Calculated properties

CuLa2Ca (space group P4/mmm) by r²SCAN (remark: doubtful) => avg. Fermi velocity vF 2.792 10⁵ m/s